With r2SCAN+D3(BJ), we obtain for antimony incorporated on the tellurium sublattice (site 1 of 3) in Ga₄Al₄Te₃Se₅ in P3m1, #156 (1 out of 9) (remark: doubtful: the moment doesn't fit the electron count, so bands are partly filled on this k-mesh) a net magnetic moment of the simulation cell (spin only) of 0.535 μB and a largest on-site spin moment of 0.076 μB.

Calculations on Co substituting for Cu (site 2 of 2) in Cu3PSe4 in Pmn21 (1 in 12) with SOGGA11 yield a net magnetic moment of the simulation cell (spin only) of 2.024 μB and a largest on-site spin moment of 1.673 μB.

Calculations on neutral interstitial copper in CuZnP₂O₇ in C2, #5 (supercell size: 33 atoms) with AM05 yield a net magnetic moment of the simulation cell (spin only) of 2 μB and a largest on-site spin moment of 0.450 μB.

With TM, we obtain for iron incorporated on the zinc sublattice in ilmenite zinc metastannate (1 out of 8) a net magnetic moment of the simulation cell (spin only) of 4.074 μB and a largest on-site spin moment of 3.639 μB.

Calculations on a neutral V vacancy (site 4 of 8) in V2IrCoSi2 in Pm (48-atom cell) with N12 yield a net magnetic moment of the simulation cell (spin only) of 0.926 μB and a largest on-site spin moment of 0.311 μB.

With rVV10, we obtain for zinc incorporated on the molybdenum sublattice in zirconium molybdate in P3̄m1, #164 (25% Zn-doped) a net magnetic moment of the simulation cell (spin only) of 4 μB and a largest on-site spin moment of 1.228 μB.

With r²SCAN, we obtain for bismuth incorporated on the lead sublattice in NaHgPbSb in F4̄3m, #216 (25% Bi-doped) (remark: doubtful) a net magnetic moment of the simulation cell (spin only) of 0.000 μB and a largest on-site spin moment of 0.000 μB.

Calculations on neutral hydrogen at an interstitial site in TmFe₄Cu₃O₁₂ in Im3̄, #204 (supercell size: 40 atoms) with PBEsol (remark: doubtful) yield a net magnetic moment of the simulation cell (spin only) of 14.68 μB.

Calculations on neutral nitrogen at an interstitial site in Hf₃CrAl₂C₂ in P3m1, #156 (supercell size: 32 atoms) with HSE06 yield a net magnetic moment of the simulation cell (spin only) of 8.142 μB and a largest on-site spin moment of 2.388 μB.

With HSE06, we obtain for a neutral Sr-on-La antisite in SrLa2Ni9 in R-3m (36-atom cell) (remark: doubtful) a net magnetic moment of the simulation cell (spin only) of 10.02 μB.

With PBEsol, we obtain for niobium incorporated on the silicon sublattice in cubic perovskite strontium metasilicate (25% Nb-doped) a net magnetic moment of the simulation cell (spin only) of 1 μB and a largest on-site spin moment of 0.505 μB.

With PBEsol, we obtain for rhodium incorporated on the silver sublattice in delafossite silver indium oxide (1 out of 7) a net magnetic moment of the simulation cell (spin only) of 2.074 μB.

With HSE06, we obtain for aluminum incorporated on the copper sublattice in CuNi₂TeO₆ in R3, #146 (1 out of 4) a net magnetic moment of the simulation cell (spin only) of 2.002 μB and a largest on-site spin moment of 1.708 μB.

With PBEsol, we obtain for phosphorus incorporated on the oxygen sublattice (site 5 of 5) in Zn₂In₂O₅ in R3m, #160 (1 out of 20) a net magnetic moment of the simulation cell (spin only) of 1 μB and a largest on-site spin moment of 0.291 μB.

Calculations on a neutral chlorine vacancy in Rb₂LiLuCl₆ in Fm3̄m, #225 (supercell size: 40 atoms) with PBEsol+D3 yield a net magnetic moment of the simulation cell (spin only) of 1 μB and a largest on-site spin moment of 0.468 μB.

Calculations on neutral copper at an interstitial site in FeTeO₃F in P2₁/c, #14 (supercell size: 48 atoms) with r²SCAN (remark: not the ground state) yield a net magnetic moment of the simulation cell (spin only) of 39 μB and a largest on-site spin moment of 4.047 μB.

With RS-DDH, we obtain for Sb substituting for S (next to 3 Cd and 1 Hg) in Cd5HgS2Se4 in P3 (16.7% Sb) a net magnetic moment of the simulation cell (spin only) of 1 μB and a largest on-site spin moment of 0.327 μB.

With PBEsol, we obtain for a neutral thallium vacancy in thallium(I) orthoborate in P6₃/m, #176 (supercell size: 28 atoms) (remark: doubtful) a net magnetic moment of the simulation cell (spin only) of 0.235 μB and a largest on-site spin moment of 0.014 μB.

With B1WC, we obtain for zirconium incorporated on the lanthanum sublattice in BaLa₂MnS₅ in I4/mcm, #140 (1 out of 8) (remark: not the ground state) a net magnetic moment of the simulation cell (spin only) of 19 μB and a largest on-site spin moment of 4.127 μB.

With optB88-vdW, we obtain for N substituting for S (site 1 of 5) in Sn3PtS5Se3 in Pm (1 in 10) a net magnetic moment of the simulation cell (spin only) of 0.953 μB and a largest on-site spin moment of 0.476 μB.

Calculations on Sb substituting for Te (site 1 of 2) in W2SSeTe2 in P3m1 (25% Sb) with LDA (remark: doubtful) yield a net magnetic moment of the simulation cell (spin only) of 0.000 μB and a largest on-site spin moment of 0.000 μB.

Calculations on boron incorporated on the carbon sublattice in KC in I4₁/acd, #142 (1 out of 16) with PBEsol yield a net magnetic moment of the simulation cell (spin only) of 1 μB and a largest on-site spin moment of 0.165 μB.

Calculations on iron incorporated on the lead sublattice in α-lead dioxide in Pbcn, #60 (6.25% Fe-doped) with MS1 (remark: doubtful: the moment doesn't fit the electron count, so bands are partly filled on this k-mesh) yield a net magnetic moment of the simulation cell (spin only) of 2.973 μB and a largest on-site spin moment of 2.136 μB.

Calculations on Sn substituting for Fe in FeAsO4 in C2 (1 in 4) with PBEsol (remark: doubtful: the moment doesn't fit the electron count, so bands are partly filled on this k-mesh) yield a net magnetic moment of the simulation cell (spin only) of 4.679 μB and a largest on-site spin moment of 3.591 μB.

With r2SCAN+D3(BJ), we obtain for arsenic incorporated on the sulfur sublattice (site 4 of 6) in ZrSn₃S₆Se₂ in P3m1, #156 (1 out of 18) a net magnetic moment of the simulation cell (spin only) of 1 μB and a largest on-site spin moment of 0.391 μB.

Calculations on boron incorporated on the carbon sublattice in LiCoC₄O₄ in P4̄3m, #215 (25% B-doped) with TASK yield a net magnetic moment of the simulation cell (spin only) of 1.001 μB and a largest on-site spin moment of 0.640 μB.

With PBEsol, we obtain for Ta substituting for Zn in chalcopyrite ZnGeAs2 in I-42d (1 in 8) (remark: doubtful: the moment doesn't fit the electron count, so bands are partly filled on this k-mesh) a net magnetic moment of the simulation cell (spin only) of 1.305 μB and a largest on-site spin moment of 0.580 μB.

With r2SCAN+rVV10, we obtain for iron incorporated on the molybdenum sublattice (site 1 of 3) in WMo₃SSe₇ in Pm, #6 (1 out of 12) a net magnetic moment of the simulation cell (spin only) of 2 μB and a largest on-site spin moment of 1.932 μB.

With HSE06, we obtain for a neutral palladium vacancy (site 3 of 5) in VCrPd₁₄ in P4/mmm, #123 (supercell size: 32 atoms) (remark: doubtful) a net magnetic moment of the simulation cell (spin only) of 7.008 μB.

With PBEsol, we obtain for Ir substituting for Ge in rutile GeO2 in P42/mnm (1 in 8) a net magnetic moment of the simulation cell (spin only) of 1 μB and a largest on-site spin moment of 0.484 μB.

Calculations on neutral lithium at an interstitial site in Ba₃Hf₂MnO₉ in P3̄m1, #164 (supercell size: 30 atoms) with PBEsol yield a net magnetic moment of the simulation cell (spin only) of 5 μB and a largest on-site spin moment of 2.128 μB.

Calculations on a neutral Y vacancy (site 1 of 2) in Y3Sc2AlN6 in C2/m (36-atom cell) with r²SCAN (remark: doubtful: the moment doesn't fit the electron count, so bands are partly filled on this k-mesh) yield a net magnetic moment of the simulation cell (spin only) of 1.593 μB and a largest on-site spin moment of 0.318 μB.